Calculated properties

Task: estimate the r2SCAN+rVV10 result for the reaction MoF6 → MoF5* + F* at a full inhibitor layer of aniline (bound by aniline → C6H6N* + ½ H2; 2.7 per nm²), less one molecule per cell, on bare W(110) (1.48 nm² cell) (remark: an unconfirmed saddle).
Answer: Bader charge on the reacting Mo atom in the transition state 2.02 e and Bader charge on the reacting F atom in the transition state -0.75 e

Q: What does r2SCAN+rVV10 give for the reaction MoO2Br* + H2 → MoHOBr(OH)* on amorphous WO3 with 4.1 OH per nm² (a model of tungsten's native oxide), carrying the product of O-H* + MoO2Br2 → O-MoO2Br* + HBr (1.46 nm² cell) (remark: one patch of a glass that a learned potential made)?
A: The Bader charge on the reacting Mo atom in the transition state is 2.54 e and the Bader charge on the reacting O atom in the transition state is -0.94 e.

Q: What does r2SCAN+rVV10 give for the reaction InCp → C5H4In* + H* (by C-H scission; InCp = (cyclopentadienyl)indium) at a full inhibitor layer of butanethiol (bound by BuSH → C4H9S* + ½ H2; 5.9 per nm²) on clean Mo(110) surface (1.54 nm² supercell) (remark: the inhibitors move aside, over an unknown barrier)?
A: The Bader charge on the reacting Mo atom in the transition state is 0.25 e, the Bader charge on the reacting C atom in the transition state is -0.46 e and the Bader charge on the reacting H atom in the transition state is -0.14 e.

Task: estimate the r2SCAN+rVV10 result for the reaction MoOF3* + H2 → MoHF3(OH)* on disordered RuO2 layer on Ru(0001), with 3.8 OH per nm² (a model of ruthenium's native oxide), carrying the product of O-H* + MoOF4 → O-MoOF3* + HF (1.57 nm² supercell) (remark: one patch of a glass that a learned potential made).
Answer: Bader charge on the reacting Mo atom in the transition state 2.83 e and Bader charge on the reacting O atom in the transition state -0.88 e